Task: estimate the SevenNet-0 (machine-learned potential) result for Sr2CuPAs [No. 36].
Answer: E_form -0.84 eV/atom

Task: estimate the DFT (r2SCAN) result for Rh2O3(II)-type gallium sesquioxide.
Answer: E_form -2.01 eV/atom
Experimentally, Ga2O3 (β, monoclinic, C2/m) has a formation enthalpy of -1089.1 kJ/mol, or -2.2576 eV/atom.

Q: What does PET-OMat-S (machine-learned potential) give for Ni2Zr3Ge4 [No. 12]?
A: The E_form is -0.68 eV/atom.

Task: estimate the DFT (r2SCAN) result for trizinc divanadate [No. 64].
Answer: E_form -2.15 eV/atom

Q: What does DFT-PBEsol give for ordered Zr2.5Ti1.5AuAg [No. 44]?
A: The E_form is -0.23 eV/atom.

Q: What does hybrid DFT (HSE06) give for ordered Pd4Te0.5Se0.5 [No. 5] (remark: doubtful: it includes the strain energy of another functional's geometry)?
A: The E_form is -0.29 eV/atom.

Q: What does hybrid DFT (HSE06) give for PdTl2F6 [No. 225]?
A: The E_form is -1.68 eV/atom.

Task: estimate the BEEF-vdW result for LaPd3In2 [No. 194] (remark: doubtful: it includes the strain energy of another functional's geometry).
Answer: E_form -0.68 eV/atom

Q: What does r2SCAN-L give for Sn2HgS3 [I4/mmm] (remark: doubtful: it includes the strain energy of another functional's geometry)?
A: The E_form is -0.31 eV/atom.

Q: What does DFT (r2SCAN) give for SrLa3Zn2 [No. 123]?
A: The E_form is -0.18 eV/atom.

Task: estimate the rVV10 result for Ta2Te3 [No. 12].
Answer: E_form -0.26 eV/atom

Q: What does rev-vdW-DF2 give for HfNb2Te6 [No. 12]?
A: The E_form is -0.55 eV/atom.

Task: estimate the DFT-PBEsol result for TiVInC [No. 186].
Answer: E_form -0.60 eV/atom

Task: estimate the r2SCAN+SOC result for CuInSn2 [No. 123].
Answer: E_form 0.17 eV/atom

Task: estimate the DFT (r2SCAN) result for Nb3VB4 [Pc].
Answer: E_form -0.80 eV/atom

Task: estimate the r2SCAN+D3(BJ) result for HfSnS4 [No. 11].
Answer: E_form -1.21 eV/atom